Simulation summary

Sc in dilute solid solution in Ti8CN7 (Fm-3m) was studied in r2SCAN, where its E_sol(Sc_Ti) equals -2.64 eV, its solution energy of Sc on the Ti site at saturation equals 0.09 eV and its volume change per Sc atom substituting for Ti equals 3.1 Å3.